rev-vdW-DF2 predicts that Cu<sub>3</sub>In<sub>4</sub>Sn in P4mm, tetragonal (remark: doubtful: it includes the strain energy of another functional's geometry) has an enthalpy of formation of 0.1 eV/atom.

r2SCAN meta-GGA gives Ag<sub>5</sub>Pd<sub>5</sub>Sn<sub>2</sub> in Pmmm, orthorhombic (Pmmm configuration, 67% heteroatomic pairs) an enthalpy of formation of -0.2 eV/atom.